Calculated properties

Q: What does WC give for YRuAl in P-6m2, #187 (in the YRuGa lattice)?
A: The N(E) within ~0.2 eV of E_F is 0.648 states/eV per atom and the mean Fermi speed is 4.631 10⁵ m/s.

Q: What does HSE give for TaPdGe in P6_3mc, #186?
A: The theoretical band-gap energy is 0.00 eV.

Task: estimate the PET-OMat-S (machine-learned potential) result for CaScLi2Ga2 in P-3m1, #164 (biaxially strained by +4.5% in the (0001) plane, cell otherwise fixed) (remark: without LO-TO splitting).
Answer: top zone-centre optical mode 327 cm^-1

Task: estimate the GGA-PBEsol result for SrVNO2 in Ima2, #46 (remark: without LO-TO splitting).
Answer: top zone-centre optical mode 883 cm^-1